| Crystal | Case | Theory | Remark | max. H depth relative to the highest host atom (positive below, negative above) [Å] | Shortest distance reached between the projectile and any hydrogen atom [Å] | Shortest distance reached between the projectile and any nitrogen atom [Å] | Shortest distance reached between the projectile and any silicon atom [Å] | Energy of the most energetic Si recoil in the target [eV] | Energy of the most energetic N recoil in the target [eV] |
|---|---|---|---|---|---|---|---|---|---|
| restructured a-Si3N4 with NH2 and NH | one impact of a neutral 5 eV H atom, incident along the normal, aimed at a point 0.1 Å from the highest Si atom, on a line that passes 0.60 Å from H 0.7 Å above the top and 0.66 Å from N at the top, slab at 0 K | r²SCAN molecular dynamics | one trajectory, not a mean; a learned potential made the glass | 0.42 | 0.82 | 0.89 | 1.69 | 0.11 | 0.56 |